Simulation summary

amorphous Si3N4 with surface densities of 4.3 NH2 and 4.3 NH per nm², reaction N-H* + MoO2Cl2 → N-MoO2Cl* + HCl at a full inhibitor layer of dichlorodimethylsilane (bound by SiMe2Cl2 + H* → SiC2H6Cl* + HCl; 2.6 per nm²), less one molecule per cell,, surface cell area 1.16 nm², p = 10 Pa
functional: transition-state theory on r²SCAN+rVV10
remark: not checked against measurements; from a constrained structure, not a true saddle; its edge-sharing tetrahedra may be unusually reactive; one patch of a glass that a learned potential made; the products lie above the transition state; the slab has a lower form; with estimated vibrations
k_B T² d ln k/dT for the reaction from the adsorbed state at 400 °C: 0.75 eV
log10(ν / s⁻¹) of the reaction out of the adsorbed state at 400 °C: 13.2
common logarithm of the forward reaction rate coefficient (per second, from the adsorbed state) at 400 °C: 7.6
log10 of the reaction probability at 400 °C: -3.8

OH-terminated amorphous SiO2 (4.1 OH nm⁻²), reaction O-H* + benzaldehyde → O-(benzaldehyde·H)*, surface cell area 1.45 nm², p = 10 Pa
functional: transition-state theory on HSE06-D3(BJ)//r²SCAN+rVV10
remark: r2SCAN+rVV10 missed its lab check on sticking probabilities; one patch of a glass that a learned potential made; the slab has a lower form
k_B T² d ln k/dT for the reaction from the adsorbed state at 250 °C: 1.56 eV
common logarithm of the forward reaction rate coefficient (per second, from the adsorbed state) at 250 °C: -2.1
log10 of the back-reaction rate constant in s⁻¹ at 250 °C: 2.5
log10 of the one-way (forward) rate per site in s⁻¹ at 250 °C, with no reverse reaction: -3.6